At the SOGGA level, a neutral P vacancy (next to 4 Al) in In2Al5P2As5 in Cm (42-atom cell) (remark: doubtful) shows a total spin moment per cell of 0.497 μB and a largest single-site spin moment (m_max) of 0.035 μB.
At the PET-OMat-S+D3(BJ) (machine-learned potential) level, Bi substituting for Te (next to 3 In) in In3GaTeSe3 in Cm (1 in 6) shows a ΔE_sub of 1.34 eV.
According to GGA-PBEsol, the orthorhombic CoScH3 (100) surface in Cmcm, No. 63 (3.4 Å thick) has a magnetic moment of 0.20 μ_B/atom.
At the SevenNet-0 (machine-learned potential) level, a P(O) center (site 4 of 4) in orthorhombic Sr4Ba3O7 in Immm, No. 71 (1-in-14 replacement) shows a ΔE_sub of 4.92 eV.
According to r²SCAN, the (010) surface of Mg2ScSn3 in Cmmm (7.1 Å film) (remark: doubtful) has an electron work function of 3.97 eV.
According to HSE03+SOC, the orthorhombic In2IrBa (001) surface in Cmcm, No. 63 (4.0 Å thick) has a D(E) averaged from about 0.2 eV below to about 0.2 eV above E_F of 0.768 states/eV per atom.
According to MS-PBEl, tetragonal MnTiSb in P4/nmm, No. 129 has a D(E) averaged from about 0.2 eV below to about 0.2 eV above E_F of 0.520 states/eV per atom.
At the GGA-PBEsol level, rhombohedral Sn2Zn2LaMg2 in R-3m, No. 166 (remark: without LO-TO splitting) shows a highest optical phonon frequency at Γ of 245 cm^-1.
According to GGA-PBEsol, a (100) film of AgCu4Al2 (about 8 Å thick (on the ordered crystal's own axes), with Ir for the outermost Ag) has an average distance from each atom to its closest neighbor of 2.476 angstrom, a vertical height h between the lowest and highest atoms of 6.233 angstrom and a substituent–host nearest-neighbor distance in the film of 2.561 angstrom.
At the HSE level, Pb3Sc4O9 in R-3m shows a ΔE_f of -2.63 eV/atom.
At the MACE-MPA-0 (machine-learned potential) level, tetragonal Au4CoRu4 in I4/mmm, No. 139 shows an elastic constant C44 of 100.6 GPa, a maximum phonon frequency at Γ (simulation cell) of 210.3 cm^-1, an energy relative to the composition-weighted average of Ru4Au5 and Ru4Co5 in their I4/mmm forms of 75.21 meV/atom, a ν (Hill average) of 0.336, a longitudinal wave speed c_L in a polycrystal of 4.205 km/s and a v_t (polycrystal) of 2.091 km/s.
According to PET-OMat-S (machine-learned potential), a neutral V(Ag) center (next to 7 Ag, 2 Au and 2 Sn) in trigonal SnAg7Au3 in P3m1, No. 156 (33-atom supercell, referenced to the pure elements) has an energy of formation of 0.44 eV.
At the N12 level, an As(Pd) center in B20 AlPd (1-in-16 replacement) (remark: doubtful) shows a ΔE_sub of 2.34 eV.
According to r2SCAN+SOC, a Zr(Ti) center in trigonal titanium disilicide (TiSi2) in P3212, No. 153 (1-in-9 replacement) (remark: doubtful: it includes the strain energy of another functional's geometry) has a ΔE_sub of 0.37 eV.
According to HISS, the trigonal BiGaCsH (11-20) surface in P3m1, No. 156 (13.6 Å thick) has an EA of 2.35 eV.
At the GGA-PBEsol level, the (010) surface of CaMg5Se6 in C2/m (11.7 Å film) shows a calculated E_g^dir of 0.988 eV.
According to r²SCAN, a Fe(Ni) center in tetragonal In2NiTe4 in I-4, No. 82 (1-in-5 replacement) (remark: doubtful: the cells may be in different spin or electronic states, so their differences needn't come from the stated change) has a ΔE_sub of -1.49 eV.
At the HSE level, a Nb(Cr) center in cubic CrZrBa2O6 in Fm-3m, No. 225 (1-in-4 replacement) shows a total spin moment per cell of 7 μB and a largest single-site spin moment (m_max) of 2.359 μB.
At the HISS level, triclinic NbHf2TiO8 in P1, No. 1 shows a largest single-site spin moment (m_max) of 0.752 μB.
According to HSE, a Sb(Si) center in orthorhombic Pd5Si in Cmcm, No. 63 (1-in-6 replacement) has a D(E) averaged from about 0.4 eV below to about 0.4 eV above E_F of 0.437 states/eV per atom.
According to HISS, the (110) surface of MnRh2Ga in Fm-3m (6.3 Å film) has a calculated band gap of 0.00 eV.
According to GGA-PBEsol, a Sb(Ge) center (site 2 of 6) in monoclinic Sn3Ge6Si in Cm, No. 8 (1-in-18 replacement) has a D(E) averaged from about 0.4 eV below to about 0.4 eV above E_F of 0.186 states/eV per atom.
According to LDA, an ultrathin sheet of monoclinic Ge3S2I2 in C2/m, No. 12 (N = 2 layers) has an ionization energy of 5.34 eV.
According to r²SCAN, a Cd(In) center in tetragonal Al4InP2As3 in I-4m2, No. 119 (1-in-5 replacement) has a unit-cell parameter a of 3.995 angstrom, a unit-cell parameter c of 28.67 angstrom, a mean dopant-site bond length (CN = 4) of 2.600 angstrom and a change in cell volume per atom of -0.073 %.
According to rVV10, an ultrathin sheet of hexagonal nickel(IV) oxide (NiO2) in P63mc, No. 186 (N = 2 layers) (remark: doubtful: two programs disagree under rVV10) has a harmonic mean of the directional hole effective masses of 2.905 m_e.
According to LDA, the hexagonal niobium disilicide (0001) surface (13.1 Å thick) has a D(E) averaged from about 0.2 eV below to about 0.2 eV above E_F of 0.666 states/eV per atom.
At the SCAN+rVV10 level, an As(Se) center (site 4 of 4) in monoclinic W3TaS4Se4 in Cm, No. 8 (1-in-8 replacement) (remark: doubtful: it includes the strain energy of another functional's geometry) shows a ΔE_sub of 1.74 eV.
According to GGA-PBEsol, the (100) surface of In5PAs2Sb2 in I-4m2 (6.6 Å film) has a surface energy γ of 0.53 J m-2.
According to GGA-PBEsol, the (100) surface of LaRh2P2 in P4/nmm (6.2 Å film) has a surface energy γ of 1.38 J m-2.
At the LDA level, the orthorhombic ZnAg2F5 (001) surface in Cmcm, No. 63 (10.6 Å thick) shows a calculated band gap of 0.00 eV.
According to HSE, an Ag(Cu) center in monoclinic Cu2B2SSe3 in C2, No. 5 (1-in-8 replacement) has a ΔE_sub of 0.73 eV.
At the PBEsol+SOC level, the (0001) surface plane of hexagonal triiron aluminide (Fe3Al) in P63/mmc, No. 194 (10.3 Å thick) shows a D(E) averaged from about 0.2 eV below to about 0.2 eV above E_F of 0.838 states/eV per atom, a largest single-site spin moment (m_max) of 2.469 μB and a maximum magnitude of the site-projected orbital moment of 0.069 μB.